gaseous AsOI2 (name: diiodooxoarsenic) was studied in ωB97M-V//ωB97X-D3(BJ), where its change in the cation's energy on relaxing from the neutral's geometry (the cation is rearranged) equals -1.34 eV and its change in the anion's energy on relaxing from the neutral's geometry equals -0.58 eV.
gaseous CoCl2(NMe3) (name: dichloro(trimethylamine)cobalt) was studied in ωB97M-V//ωB97X-D3(BJ) (remark: a ground state's spin is unsure), where its change in the cation's energy on relaxing from the neutral's geometry (the cation is in loosely held pieces) equals -0.40 eV.
Within ωB97M-V//ωB97X-D3(BJ), gaseous ReO3H (name: hydridotrioxorhenium) is found to have a change in the cation's energy on relaxing from the neutral's geometry (the cation is rearranged) of -2.82 eV and a change in the anion's energy on relaxing from the neutral's geometry of -0.38 eV.
gaseous AlMe3(NMe3) (name: trimethyl(trimethylamine)aluminium) was studied in ωB97M-V//ωB97X-D3(BJ), where its change in the cation's energy on relaxing from the neutral's geometry equals -0.98 eV.
Within ωB97M-V//ωB97X-D3(BJ), gaseous SiMeBr (name: bromo(methyl)silicon) is found to have a change in the cation's energy on relaxing from the neutral's geometry of -0.41 eV and a change in the anion's energy on relaxing from the neutral's geometry of -0.18 eV.
gaseous Co(PF3)2 (name: bis(trifluorophosphine)cobalt) was studied in ωB97M-V//ωB97X-D3(BJ), where its change in the cation's energy on relaxing from the neutral's geometry equals -0.94 eV.
Within ωB97M-V//ωB97X-D3(BJ), gaseous Nb(OEt)2 (name: diethoxoniobium) is found to have a change in the cation's energy on relaxing from the neutral's geometry of -0.12 eV and a change in the anion's energy on relaxing from the neutral's geometry of -0.02 eV.
gaseous ZnH(NiPr2) (name: (diisopropylamido)hydridozinc) was studied in ωB97M-V//ωB97X-D3(BJ), where its change in the cation's energy on relaxing from the neutral's geometry equals -0.22 eV.
gaseous B(NHMe)3 (name: tris(methylamino)borane) was studied in ωB97M-V//ωB97X-D3(BJ), where its change in the cation's energy on relaxing from the neutral's geometry equals -0.18 eV.
gaseous CoMe (name: methylcobalt) was studied in ωB97M-V//ωB97X-D3(BJ), where its change in the cation's energy on relaxing from the neutral's geometry equals -0.01 eV.
Within ωB97M-V//ωB97X-D3(BJ), gaseous GeCl3(NCO) (name: trichloro(isocyanato)germane) is found to have a change in the cation's energy on relaxing from the neutral's geometry of -0.53 eV and a change in the anion's energy on relaxing from the neutral's geometry of -1.46 eV.
Within ωB97M-V//ωB97X-D3(BJ), gaseous As2 (name: diarsenic) is found to have a change in the cation's energy on relaxing from the neutral's geometry of -0.13 eV and a change in the anion's energy on relaxing from the neutral's geometry of -0.13 eV.
Within ωB97M-V//ωB97X-D3(BJ), gaseous FeI(CO)3 (name: tricarbonyliodoiron) (remark: a ground state's spin is unsure) is found to have a change in the cation's energy on relaxing from the neutral's geometry of -0.72 eV.
gaseous BMe2(NHtBu) (name: (tert-butylamino)dimethylborane) was studied in ωB97M-V//ωB97X-D3(BJ), where its change in the cation's energy on relaxing from the neutral's geometry equals -0.59 eV.
Within ωB97M-V//ωB97X-D3(BJ), gaseous Mn(MeCp) (name: (methylcyclopentadienyl)manganese) is found to have a change in the cation's energy on relaxing from the neutral's geometry of -0.21 eV and a change in the anion's energy on relaxing from the neutral's geometry of -0.12 eV.
Within ωB97M-V//ωB97X-D3(BJ), gaseous SiMe3(acac) (name: (acetylacetonato)trimethylsilane) is found to have a change in the cation's energy on relaxing from the neutral's geometry (the cation is in loosely held pieces) of -1.42 eV.
gaseous BCl2(NCO) (name: dichloro(isocyanato)borane) was studied in ωB97M-V//ωB97X-D3(BJ), where its change in the cation's energy on relaxing from the neutral's geometry equals -0.33 eV.
Within ωB97M-V//ωB97X-D3(BJ), gaseous GaMe2(OSiMe3) (name: dimethyl(trimethylsiloxo)gallium) is found to have a change in the cation's energy on relaxing from the neutral's geometry of -0.77 eV.
gaseous SiPhF2 (name: difluoro(phenyl)silicon) was studied in ωB97M-V//ωB97X-D3(BJ), where its change in the cation's energy on relaxing from the neutral's geometry equals -1.30 eV and its change in the anion's energy on relaxing from the neutral's geometry equals -0.68 eV.
Within ωB97M-V//ωB97X-D3(BJ), gaseous SF3 (name: sulfur trifluoride) is found to have a change in the cation's energy on relaxing from the neutral's geometry of -2.97 eV and a change in the anion's energy on relaxing from the neutral's geometry of -0.78 eV.
gaseous GeHMe2Cl (name: chlorodimethylgermane) was studied in ωB97M-V//ωB97X-D3(BJ), where its change in the cation's energy on relaxing from the neutral's geometry equals -0.63 eV.
Within ωB97M-V//ωB97X-D3(BJ), gaseous SnCl2(NH3) (name: amminedichlorotin) is found to have a change in the cation's energy on relaxing from the neutral's geometry of -0.48 eV.
Within ωB97M-V//ωB97X-D3(BJ), gaseous GaF (name: gallium monofluoride) is found to have a change in the cation's energy on relaxing from the neutral's geometry of -0.08 eV.
gaseous TiPhCl3 (name: trichloro(phenyl)titanium) was studied in ωB97M-V//ωB97X-D3(BJ), where its change in the cation's energy on relaxing from the neutral's geometry equals -0.32 eV and its change in the anion's energy on relaxing from the neutral's geometry equals -0.47 eV.